HSE06 predicts that W at an interstitial site (W_i) in monoclinic hafnium oxide [P21/c] (net spin 0 μB at charge +6 and 1 μB at charge +5) (remark: an unsure charge correction; the host also self-traps holes; such barriers missed their lab check, and real ones can be far lower) has a ΔE_b for hole capture, q = +5 (classical, from potential energy curves along the configuration coordinate) of 0.00 eV and an E_b (Marcus), hole capture, q = +5 of 0.00 eV.
r2SCAN gives a H–O defect pair (H_i–O_i) in cubic indium oxide (net spin 1 μB at charge +2 and 0 μB at charge +1, in a metastable form at charge +1) (remark: the pair isn't bound at some charges; the host also self-traps holes; from an extrapolated curve; such barriers missed their lab check, and real ones can be far lower) a ΔE_b for hole capture, q = +1 (classical, from potential energy curves along the configuration coordinate) of 0.20 eV and an E_b (Marcus), hole capture, q = +1 of 0.23 eV.